Simulation summary

r²SCAN gives perovskite potassium magnesium fluoride (No. 221) (at 6 gigapascals) a m_e* of 0.51 m0.